Ir2CoPdSi2 (iridium cobalt palladium silicide) [P3m1], ε_biax = -3% in the (0001) plane / r2SCAN+rVV10 / net magnetic moment 0.20 μB per atom
WCrNi6 intermetallic [Pmm2] / GGA-PBEsol / net magnetic moment 0.00 μB per atom
FeMnO3 (iron manganese oxide) [P21/m], at 8 GPa / MGGAC / net magnetic moment 1.40 μB per atom
SmAgAuGa2 intermetallic [P4/nmm] / GGA-PBEsol / net magnetic moment 1.18 μB per atom
Co3Ga intermetallic [Pm-3m], (001) in-plane biaxial strain of +2%, no out-of-plane cell relaxation / PBEsol+SOC / net magnetic moment 1.00 μB per atom
MnB2 (manganese boride) [P6/mmm], +1.2% [0001] uniaxial strain / LDA / net magnetic moment 0.00 μB per atom [observed: unstrained MnB2 (AlB2 type, P6/mmm): saturation moment per atom 0.0833 μB (bulk magnetic measurements)]
USb (uranium antimonide) [Fm-3m] / GGA-PBEsol / net magnetic moment 1.30 μB per atom
ScFeAl2 intermetallic [Cmcm], ferromagnetic configuration / r²SCAN / net magnetic moment 0.33 μB per atom
TiV2Ta3Ge3 (titanium vanadium tantalum germanide) [Amm2], +6.75% shear, axes [001] and [100] / r²SCAN / net magnetic moment 0.35 μB per atom
MgFe3O4 [Pm-3m], spins up-up-down / WC / net magnetic moment 0.50 μB per atom
NpAsS [P4/nmm], +0.5% biaxial strain in the (001) plane / HISS (remark: doubtful: the k-mesh, or the interpolation on it, may be too coarse) / net magnetic moment 1.25 μB per atom
CaCoNiPb2 [P42/mmc] / WC / net magnetic moment 0.24 μB per atom
HgFe intermetallic [P4/mmm], at the lattice parameters of PtFe / GAM / net magnetic moment 0.00 μB per atom
Mn3SnN [Cmcm] / LDA / net magnetic moment 1.04 μB per atom [observed: Mn3SnN (perovskite, Pm-3m): saturation moment per atom 0.396 μB (ferromagnetic, per Mn atom)]
Sr2MnO3 [C2/c], +2% biaxial strain in the (001) plane, other dimensions held / GGA-PBEsol (remark: not the ground state) / net magnetic moment 0.83 μB per atom
CoRh2Pd2 intermetallic [I4/mmm], at the lattice parameters of CoPt2Pd2 / optPBE-vdW / net magnetic moment 0.72 μB per atom